| crystal | symmetry | case | method | remark | result |
|---|---|---|---|---|---|
| CaGa<sub>2</sub> | R-3m | - | DFT (r2SCAN) | - | density of electronic states g(E) within roughly 0.2 eV on either side of the Fermi level 0.526 states/eV per atom; average v<sub>F</sub> 6.932 10⁵ m/s |
| Ni<sub>2</sub>GaSb | Pmn2<sub>1</sub> | +1.2% (001) biaxial strain | DFT (PBEsol) | - | density of electronic states g(E) within roughly 0.2 eV on either side of the Fermi level 0.310 states/eV per atom; ΔE vs. the undeformed cell 1.807 meV atom⁻¹; average in-plane normal stress (+ tensile, − compressive) 1.749 GPa |
| Co<sub>3</sub>Au | Pm-3m | uniaxial strain ∥ [111]: +1.5% | optB88-vdW | - | density of electronic states g(E) within roughly 0.2 eV on either side of the Fermi level 1.047 states/eV per atom; average v<sub>F</sub> 3.420 10⁵ m/s; spin polarization near the Fermi level -73.74 %; maximum atom-resolved spin moment 1.642 μB |
| TiNbCSi | R3m | - | DFT (PBE) | - | density of electronic states g(E) within roughly 0.2 eV on either side of the Fermi level 0.616 states/eV per atom; average v<sub>F</sub> 4.060 10⁵ m/s |
| PtPdSi | F-43m | - | LAK | - | density of electronic states g(E) within roughly 0.2 eV on either side of the Fermi level 0.450 states/eV per atom; average v<sub>F</sub> 6.865 10⁵ m/s |
| ZrVWC<sub>2</sub> | R3m | - | RPBE | - | density of electronic states g(E) within roughly 0.2 eV on either side of the Fermi level 0.329 states/eV per atom |
| NbVN2 | P-6m2 | - | DFT (PBE) | doubtful | density of electronic states g(E) within roughly 0.2 eV on either side of the Fermi level 0.148 states/eV per atom |
| ZrHf<sub>3</sub>Si<sub>4</sub> | Pmm2 | P = 12 GPa | vdW-DF2 | - | density of electronic states g(E) within roughly 0.2 eV on either side of the Fermi level 0.387 states/eV per atom |